Computed values

Formula; Symmetry; Case; Functional; Remark; Result; measured
Ge3Si; R-3m; shear strain of +4.5% between the [11-20] and [1-100] directions; GGA-PBE; -; "mean distance to the nearest neighbour 2.422 Å; shortest distance from Ge to its first shell of neighbours 2.425 Å; longest distance from Ge to its first shell of neighbours 2.491 Å"; -
TiO2; Pnma; -; GGA-PBE; doubtful; hole mass (harmonic mean over directions) 3.150 m_e; TiO2 (anatase, I41/amd): hole mass 0.8 m_e
TaSbO5; Pm; -4.5% (001) biaxial strain; GGA-PBEsol; -; theoretical band gap 1.87 eV; -
GeSi3O8; P2/m; +2% biaxial strain in the (010) plane; GGA-PBEsol; -; "longest distance from Ge to its first shell of neighbours 1.981 Å; strain normal to the (010) plane -1.020 %"; -
ZnV2O6; C2; uniaxial strain ε = +0.5% along [001]; GGA-PBE; -; mean electron effective mass 3.33 m_e; -
CdMgTe2; P3m1; -; GGA-PBE; -; "lattice constant a 4.645 Å; lattice constant c 7.581 Å; density 4.594 g/cm³; mean distance to the nearest neighbour 2.835 Å"; -
sphalerite-type CdSe; -; in the CdS lattice; GGA-PBE; doubtful; static dielectric constant 10.2; unstrained CdSe (P63mc): static permittivity 10 (labelled high frequency)
Ti3AlC2; P63/mmc; -; GGA-PBE; -; volume 12.8 Å³/atom; -